DFT results

At the rev-vdW-DF2 level, adsorbed Al(CH3)Br on Mo(321) (remark: some starts fell apart, so it may be short-lived) shows a d(Al_ads–Mo_surf), shortest of 2.55 angstrom, a d(Br_ads–Mo_surf), shortest of 2.89 angstrom, a d(C_ads–Mo_surf), shortest of 2.44 angstrom, an Al–Br bond length in the adsorbate of 2.47 angstrom, an Al–C bond length in the adsorbate of 2.19 angstrom and a length of the longest C-H bond within the adsorbed species of 1.13 angstrom.